{"compound": "amorphous SiO2 with 4.1 OH per nm²", "system": "MoF6 adsorbed on a full inhibitor layer of butylphosphonic acid (bound by BuPO3H2 + OH* → PC4H10O3* + H2O; 3.4 per nm²), less one molecule per cell,, 1.45 nm² cell", "method": "r²SCAN+rVV10", "remark": "not checked against measurements; includes a rearrangement of the surface; one patch of a glass that a learned potential made; the slab has a lower form", "non-dissociative adsorption energy (negative if bound) [eV]": -1.09}